Calculated properties

## Tl2H2Se in C2/m
r²SCAN+SOC results
valence-band spin splitting Δv: 0.00 meV
valence-band spin-splitting strength αv: 0.00 eV Å
SOC-induced conduction-band spin splitting: 0.00 meV
k-linear conduction-band spin-splitting coefficient: 0.00 eV Å

## K3Hg2PtO6 in C2/m
DFT (r2SCAN) results
net magnetization: 0.08 Bohr magnetons per atom

## SrZn2Ga2 in I4/mmm, no. 139
DFT (r2SCAN) results
volume per atom: 20.1 Å³ per atom

## TlMgSbCl6 in P312
r²SCAN+rVV10 shifted to the HSE06 gap results
refractive index n (λ → ∞): 1.96
high-frequency relative permittivity: 3.85
optical constant n at 589 nm: 2.04
long-wavelength birefringence: 0.017
birefringence (λ = 589 nm): 0.016
Abbe number: 16